- La2SiO5 (P21/c), holes: r2SCAN with spin–orbit coupling Seebeck coefficient S at T = 300 K and doping concentration 1e+18 cm⁻³ 602 μV/K, Seebeck coefficient S at T = 300 K and doping concentration 1e+19 cm⁻³ 405 μV/K, Seebeck coefficient S at T = 300 K and doping concentration 1e+20 cm⁻³ 215 μV/K, Seebeck coefficient S at T = 300 K and doping concentration 1e+21 cm⁻³ 66 μV/K
- MgZrN2 (magnesium zirconium nitride) (#141), hole transport: HSE06 with spin–orbit coupling Seebeck coefficient S at T = 300 K and doping concentration 1e+18 cm⁻³ 509 μV/K, Seebeck coefficient S at T = 300 K and doping concentration 1e+19 cm⁻³ 315 μV/K, Seebeck coefficient S at T = 300 K and doping concentration 1e+20 cm⁻³ 149 μV/K, Seebeck coefficient S at T = 300 K and doping concentration 1e+21 cm⁻³ 49 μV/K
- Cd2Si2As3P (#5), hole transport: HSE06 with spin–orbit coupling Seebeck coefficient S at T = 300 K and doping concentration 1e+18 cm⁻³ 365 μV/K, Seebeck coefficient S at T = 300 K and doping concentration 1e+19 cm⁻³ 193 μV/K, Seebeck coefficient S at T = 300 K and doping concentration 1e+20 cm⁻³ 102 μV/K, Seebeck coefficient S at T = 300 K and doping concentration 1e+21 cm⁻³ 63 μV/K
- NaGaCr2O8 (sodium gallium chromium oxide) (#12), hole transport: HSE06 with spin–orbit coupling Seebeck coefficient S at T = 300 K and doping concentration 1e+18 cm⁻³ 680 μV/K, Seebeck coefficient S at T = 300 K and doping concentration 1e+19 cm⁻³ 482 μV/K, Seebeck coefficient S at T = 300 K and doping concentration 1e+20 cm⁻³ 288 μV/K, Seebeck coefficient S at T = 300 K and doping concentration 1e+21 cm⁻³ 112 μV/K
- In3SiF7 (Cm), electrons: r2SCAN with spin–orbit coupling Seebeck coefficient S at T = 300 K and doping concentration 1e+18 cm⁻³ -527 μV/K, Seebeck coefficient S at T = 300 K and doping concentration 1e+19 cm⁻³ -330 μV/K, Seebeck coefficient S at T = 300 K and doping concentration 1e+20 cm⁻³ -146 μV/K, Seebeck coefficient S at T = 300 K and doping concentration 1e+21 cm⁻³ -37 μV/K
- β-PrZnPO (R-3m), electrons: HSE06 hybrid DFT Seebeck coefficient S at T = 300 K and doping concentration 1e+18 cm⁻³ -557 μV/K, Seebeck coefficient S at T = 300 K and doping concentration 1e+19 cm⁻³ -361 μV/K, Seebeck coefficient S at T = 300 K and doping concentration 1e+20 cm⁻³ -187 μV/K, Seebeck coefficient S at T = 300 K and doping concentration 1e+21 cm⁻³ -60 μV/K
- AgPSe3F6 (#12), conduction electrons: r2SCAN with spin–orbit coupling Seebeck coefficient S at T = 300 K and doping concentration 1e+18 cm⁻³ -610 μV/K, Seebeck coefficient S at T = 300 K and doping concentration 1e+19 cm⁻³ -412 μV/K, Seebeck coefficient S at T = 300 K and doping concentration 1e+20 cm⁻³ -219 μV/K, Seebeck coefficient S at T = 300 K and doping concentration 1e+21 cm⁻³ -58 μV/K
- LiGe (lithium germanide) (#88), hole transport: HSE06 with spin–orbit coupling Seebeck coefficient S at T = 300 K and doping concentration 1e+18 cm⁻³ -6 μV/K, Seebeck coefficient S at T = 300 K and doping concentration 1e+19 cm⁻³ -4 μV/K, Seebeck coefficient S at T = 300 K and doping concentration 1e+20 cm⁻³ 15 μV/K, Seebeck coefficient S at T = 300 K and doping concentration 1e+21 cm⁻³ 24 μV/K